## Ru2SnGe (P4/mmm)
r²SCAN results
states at Fermi level with spin-orbit coupling: 0.19 per eV per atom

## SrSn2 (R-3m, no. 166)
r²SCAN results
states at Fermi level with spin-orbit coupling: 0.14 per eV per atom